Within PBE0-D3(BJ), the gas-phase reaction Pt(MeCp)Me3 + NH3 → Pt(MeCp)Me2(NH2) + CH4 (remark: not checked against measurements) is found to have a reaction enthalpy change, ΔH_rxn (298 K) of 19.6 kJ mol⁻¹ and a ΔS(298 K, 1 bar) for the reaction of -22 J/(mol K).